Calculated properties

Formula & Space group & Case & Method & Remark & Result \\
\hline
interstitial-type N defect near the boundary of a SiO2 layer on Si3N4 & - & on the amorphous SiO2 side of interface 2 at 1.1 Å, 1 N + 1 Si neighbours in the +1 state and 3 Si in the -3 state & r²SCAN & one site in one model; includes a wider rearrangement of the stack; the defect moves or rebonds away from this site; not converged with the cell's size; an unsure charge correction; the same calculation in HSE06 missed its lab check & effective correlation energy U for defect charge q = -2 -0.79 eV \\
Si-Si bond of the silicon cluster model Si(OH)3-Si(OH)3 undergoing oxidation by HO2⁻ in aqueous solution & - & 3 additional explicit water molecules, 1 M etchant, stepwise oxidation & r2SCAN-D4/SMD//B3LYP-D4 & this method missed its lab check; the change with temperature is unreliable & log10 of the pseudo-first-order Eyring rate constant per bond in s⁻¹ at 80 °C and 1 mol/L etchant 9.4 \\
bare p(2x2) Ge(100) slab with buckled Ge–Ge dimers & - & band of the rock of CH3 bonded to N (the 2nd highest in wavenumber of 3 such; 4 modes per cell) at the reacting site after the step Hf(NMe2)4 → Hf(NMe2)3* + NMe2*, 1.3 nm² per periodic cell & rev-vdW-DF2 & the product may have lower forms & intensity-weighted harmonic frequency ΣI_iω_i/ΣI_i 1113 cm^-1 \\
hydroxylated (-111) surface of monoclinic HfO2 (2.3 terminal OH/nm², 2.3 bridging OH/nm², 2.3 H2O/nm²) & - & Al atom (in C2H6Al; bonded to 2 C, and to 2 O of the surface) of the adsorbed product of the step O-H* + AlMe3 → O-AlMe2* + CH4, coverage 0.76 × 10¹⁴ cm⁻² & PBEsol ΔSCF on r2SCAN+rVV10 geometries & its lab check passed, but had no case like this; its calibration, in a metal, may not carry over; the product may have lower forms & Al 2p3/2 binding energy (referenced to the vacuum level of the adsorbate-free surface, calibrated to one measured line) 77.71 eV \\
the aqueous cleavage of the Ti-O bond of Ti(OSiH3)2(OH)-OSiH3 (a cluster model of a silicate of Ti) by acid hydrolysis with H3O⁺ & - & 3 further explicit waters, etchant at 1 mol/L, hydrolysis & r2SCAN-D4/SMD//B3LYP-D4 & this method missed its lab check; includes the metal's uptake of water; the metal may hold too few waters; forms with a further bridge, which can be much lower, were left out & G_rel of the reactant complex (RC) at 25 °C, with the infinitely separated reactants set to zero -1.8 kJ mol⁻¹; ΔG(separated reactants → TS) at 25 °C for Ti–O rupture 53.1 kJ mol⁻¹; product-complex free energy at 25 °C, referenced to the free reactants 30.3 kJ mol⁻¹ \\
the reaction Al(CH3CH(CH2)CH3)3* → Al(CH3CH(CH2)CH3)2* + CH3CH(CH2)CH3* on Al-terminated θ-CuAl2(001) & - & - & RPBE//rev-vdW-DF2 & no saddle, as the path falls straight to the products; the reactant is unbound in this method, so this means little & barrier along the proposed path, relative to the adsorbed reactant 0.48 eV \\
dissociation of adsorbed CH2CCHCC into CHCCHCC* and H* on Al-terminated NiAl(100) & - & - & rev-vdW-DF2 & not checked against measurements & reaction energy with each species adsorbed separately -0.27 eV \\
clean (11-20)-oriented AlN surface & - & neutral B atom on Al's site, in-plane supercell area 1.07 nm² & r2SCAN+rVV10 & this method missed its lab check & surface segregation energy from the fifth atomic layer (negative if favorable) -2.38 eV; second-layer segregation energy relative to the fifth atomic layer (negative if favorable) -0.30 eV; total-energy difference E3 − E5 for segregation from the fifth to the third atomic layer -0.02 eV; segregation energy from the fifth atomic layer to the fourth atomic layer (negative if favourable) -0.08 eV \\
the aqueous cleavage of the Si-O bond of Si(OSiH3)(OH)2-OSiH3 (a cluster model of SiO2) by water & - & 1 further explicit water, in pure water, associative path & LC-ωPBE-D3(BJ)/SMD//B3LYP-D4 & this method missed its lab check & G_rel of the reactant complex (RC) at 25 °C, with the infinitely separated reactants set to zero 15.5 kJ mol⁻¹; Gibbs free energy of the first transition state (Si-O bond formation and 2 H transfers) relative to the separated reactants at 25 °C 111.4 kJ mol⁻¹; free energy ΔG of the reaction intermediate referenced to infinitely separated reactants (adduct, 25 °C) 79.6 kJ mol⁻¹; free energy of the second transition state (Si–O bond breaking) relative to the isolated reactants at 25 °C 81.3 kJ mol⁻¹; product-complex free energy at 25 °C, referenced to the free reactants 29.7 kJ mol⁻¹ \\
Ti3SiC2 & P63/mmc & vacancy-mediated indium diffusion, replacing silicon, with a silicon-site vacancy as its partner & r²SCAN & not checked against measurements; activation energies built on it missed their lab check & migration energy in the (001) plane 0.91 eV; peak energy of the highest impurity–vacancy exchange step, measured from the most strongly bound impurity–vacancy pair 0.91 eV \\
Ce-doped m-HfO2 (P21/c), 12.5 cat% Ce & - & lattice-matched to the polar phase's (001) plane under -2% biaxial strain, own minimum-energy orientation, cation disorder from a single Hf28Ce4O64 SQS & HSE06 on r2SCAN+rVV10 geometries & not checked against measurements; the monoclinic phase is strongly distorted & calculated energy gap (counting any defect levels) 4.18 eV \\
NbC & Fm-3m & dissolved La, rich limits set by the pure elements or spontaneous vacancies, ignoring other compounds & optB86b-vdW on r2SCAN geometries & the same calculation in r2SCAN missed its lab check; may not be converged with the cell's size; this route is in doubt & equilibrium Ea for Nb-vacancy-assisted diffusion from the ground-state site, Nb-rich 7.29 eV; equilibrium activation energy Q for diffusion via Nb vacancies in the C-rich limit, measured from its lowest-energy site 7.17 eV \\
SiH4* → SiH3* + H* on Rh(111) with 2.5 nm⁻² of preadsorbed N,N'-dimethylacetamidinate & - & 1.57 nm² cell, Me-amd: N,N'-dimethylacetamidinate & rev-vdW-DF2 & this method missed its lab check on clean surfaces' barriers; a bond is so stretched that an adsorbate may be little more than its pieces; the path may rise further; only an estimate, as no saddle converged & ETS − E(separately adsorbed products) 2.77 eV \\
Hf0.5Zr0.5O2 (orthorhombic, (100) orientation) on SiO2 (amorphous) & - & O vacancy with added H (charge +3; 1.4 Å into the amorphous SiO2 from the interface; nearest its centre are H at 0.0 Å, O at 1.0 Å and O at 1.8 Å) in a stack & PBEsol on HSE06 geometries & atoms' shifts narrowly missed their lab check; one small model of the interface; the alloy is an ordered stand-in; includes a wider rearrangement of the stack; atoms move off their sites; the passivant doesn't stay bonded at the defect & initial-state shift in the 2p binding energy of one silicon atom caused by the defect centered 2.7 Å away 1.04 eV; initial-state shift in the 4f binding energy of one hafnium atom caused by the defect centered 2.8 Å away 1.31 eV; initial-state shift in the 2p binding energy of one silicon atom caused by the defect centered 2.9 Å away 0.62 eV; initial-state shift in the 1s binding energy of one oxygen atom caused by the defect centered 3.0 Å away 1.67 eV; initial-state O 1s core-level shift (CLS) in binding energy due to the defect for a single atom at 3.2 Å from its centre (lower in value of 2 inequivalent sites there) 0.66 eV; initial-state O 1s core-electron binding energy shift (ΔCEBE) induced by the defect on one atom lying 3.2 Å from its centre, the higher in value of 2 classes at that radius 0.99 eV \\
free-standing (100) slab of tetragonal (P42/nmc) Hf0.5Zr0.5O2 with 8 cation layers & - & indices based on a 3.6 × 3.6 × 5.2 Å unit cell, layered Hf/Zr ordering, 1 adsorbed HF per face, 37 Å² surface cell & r2SCAN+rVV10 & not checked against measurements; the bare film is only metastable; it may have no barrier to the lower form; only metastable & ΔE_ads per HF vs. the bare slab (exothermic if negative) -2.917 eV \\
individual O atom on an uncovered InAs(110) substrate & - & - & r2SCAN+rVV10 & this method missed its lab check on barriers; the saddle lies beneath the surface & adatom migration barrier for hopping in the second most favourable direction 1.735 eV \\
a shorted capacitor of polar (Pca21) ZrO2 (001) between W(110) electrodes & - & 8 cation planes thick, bcc W strained to fit the film, abrupt single-domain model, polarization counted from cubic fluorite, with 1/2 O removed for each outermost cation at its top interface, polarized toward the top interface & RPBE on r2SCAN+rVV10 geometries & the same calculation in HSE06 missed its lab check & electron SBH at the interface on the tail side of the polarization vector 1.33 eV; Schottky barrier for electrons ΦBn (P toward the contact) 1.17 eV; hole barrier height for polarization directed away from the interface 2.63 eV; Φp (P pointing toward the interface) 2.79 eV \\
ZnEt2 adsorbed on 4H-SiC(000-1), with one H on each top C atom & - & undissociated, 1.02 molecules/nm² & HSE06-D3//r2SCAN+rVV10 & not checked against measurements & ΔE_ads (negative means binding) -0.64 eV \\
A-La2O3 & - & lithium atom occupying a lanthanum lattice site (Li(La)), chemical potentials referenced to the elemental phases & rev-vdW-DF2 with HSE06 band edges & not checked against measurements & formation energy ΔEf with the Fermi level at the center of the bandgap 4.57 eV; lowest-formation-energy charge state at midgap -2 e \\
ordered Ga0.125Al0.875N & Cm & silver at an interstitial site (Ag(i)), alloy with ordered site occupancies & HSE06 & a lower state may be missing; this method missed its lab check on levels & luminescence band width at room temperature for capture of an electron by the defect with charge +2 0.53 eV \\
ferroelectric orthorhombic (Pca2_1) Hf0.5Zr0.5O2(111) sandwiched between short-circuited Ir(111) electrodes & - & 6 cation planes thick, ordered alloy, fcc Ir strained to fit the film, abrupt single-domain model, polarization counted from cubic fluorite, with 1/2 N added for each outermost cation at its top interface, polarized toward the top interface & PBEsol on r2SCAN+rVV10 geometries & not checked against measurements; includes any change in the interface's reconstruction & nitridation energy of the stoichiometric interface (relative to N2 at 0 K, uncorrected) 0.08 eV per N added \\
single hafnium atom on the (110) face of niobium & - & - & r2SCAN+rVV10 & - & shortest distance to an Nb atom at the most stable adsorption site 2.64 Å; had at the global-minimum site (zero at the clean surface's outermost atom) 1.93 Å; QTAIM (Bader) charge at the minimum-energy site 0.24 e; Hirshfeld spin moment (absolute value) of the adsorbed atom at its global-minimum adsorption site 0.00 μ_B \\
w-InN & - & gold atom occupying an indium lattice site (Au(In)) & r²SCAN & - & d_min(Au–N), q = +2 2.01 Å; magnitude of the Au displacement from its lattice site for defect charge +2 0.75 Å; d_min(Au–N), q = +1 2.16 Å; magnitude of the Au displacement from its lattice site for defect charge +1 0.01 Å \\
indium gallium oxide (amorphous, 2 In per 1 Ga) & - & O atom (bonded to 2 In and 1 Ga; 3.27 Å from the defect) at interstitial H (charge -1; as a hydroxyl; nearest metals In at 2.6 Å, In at 2.6 Å, In at 2.6 Å, Ga at 2.8 Å and In at 2.9 Å) & r²SCAN & not checked against measurements; a learned potential made the glass; it may ionize in a larger cell; metals trap two of the electrons, and in HSE06 such forms are almost never as stable as charge +1; without the cell's charged background, about 0.2 eV higher per unit of positive charge; with the core hole its sign may differ & initial-state O 1s core-level binding energy shift relative to the O average in the defect-free film -0.15 eV; initial-state ΔBE(O 1s) vs. the same atom without the defect -0.21 eV \\
TiRu & Pm-3m & fluorine at an interstitial site (F(i)), P_HF = P_H2 = 1 bar, solid solution only, compounds not considered & PBEsol on rescaled r2SCAN geometries & not checked against measurements & log₁₀ ceq (dissolved F atoms per host atom, T = 100 °C) -54.0; log₁₀ ceq (dissolved F atoms per host atom, T = 400 °C) -31.7; log₁₀ ceq (dissolved F atoms per host atom, T = 800 °C) -21.2 \\
protolytic ligand substitution of AlH(CH3)2(g) with CH3CH(CH3)OH(g) that produces Al(CH3CH(CH3)O)(CH3)2(g) and releases H2(g) & - & - & transition-state theory with Eckart tunneling on ωB97M-V//ωB97X-D3(BJ) & this method missed its lab check on rates; overstated, as the saddle lies below the reactants & log10 of the per-collision reaction probability at 100 °C in the high-pressure limit -1.4; log10 of the per-collision reaction probability at 200 °C in the high-pressure limit -2.4; log10 of the per-collision reaction probability at 300 °C in the high-pressure limit -3.0; log10 of the per-collision reaction probability at 400 °C in the high-pressure limit -3.5 \\
a single Nb adatom at a close-packed step of Au(100) & - & - & PBEsol & the same calculation in r2SCAN+rVV10 missed its lab check on metal adatoms; the adatom is metastable, as it's lower once it enters or rearranges the surface & adatom adsorption energy at the lower step edge, referenced to the isolated atom (negative if bound) -5.594 eV \\
GeTe & R3m & polar rhombohedral structure, in shear on (0001) along [-12-10], other stresses relaxed & HSE06 on r2SCAN geometries & on a coarse k-mesh that may miss the band edges & Eg at the highest stress reached with r2SCAN 0.91 eV \\
diamond cubic Si & Fd-3m & As on Si's site next to interstitial Cl, net spin 1 μB at charge +1 and 0 μB at charge 0, in a metastable form at charge 0 & HISS & one charge is never the lowest (negative U); such values missed their lab check & vertical optical emission energy, conduction band to defect, charge +1 before capture 0.10 eV; vertical photoionisation energy for electron release from charge state 0 0.68 eV; Eem for hole capture at q = 0 (vertical, if radiative) 0.74 eV; vertical excitation energy from the VBM to the defect level, initial charge state +1 1.32 eV \\
bare Al(111) & - & F atom (bonded to C; F-C 1.38 Å; one of 4 alike) of intact adsorbed hexafluorobutadiene, coverage 0.91 per nm² & r2SCAN ΔSCF on r2SCAN+rVV10 geometries & its lab check passed, but had no case like this; at best metastable, as a reacted form is lower & F 1s BE (vs. EF, one-point calibration to experiment) 685.84 eV \\
O interstitial near the interface between Al2O3 and Ga-terminated GaAs(001) & - & 1.0 Å into the amorphous Al2O3 from interface 2, the lower cation-terminated (001) face of GaAs against Al2O3, bonded to 1 Al + 2 Ga at charge +2, bonded to 1 Al + 2 Ga at charge -2 & HISS & one site in one model; shallow levels aren't counted; includes a wider rearrangement of the stack; the defect moves or rebonds away from this site; its depth differs with its charge & stable charge state q at EF = EV (GaAs) 2 e; q (EF at GaAs CBM) -2 e \\
an extra B atom in amorphous Ti37Al27C36 & - & in one cell, at the most stable site, with nearby atoms C 1.63, Ti 2.32, Ti 2.35, Ti 2.36, Ti 2.38, Ti 2.43, Ti 2.48 Å away & r²SCAN & a most stable site has a host atom moved to another place, and a lower one may have been missed; a learned potential made the glass & B vibrational frequency (frozen host, lowest of three modes) 409 cm^-1; second-highest of the three vibrational frequencies of B in the frozen host 522 cm^-1; ω_max of the three B vibrational modes in the frozen-host approximation 665 cm^-1 \\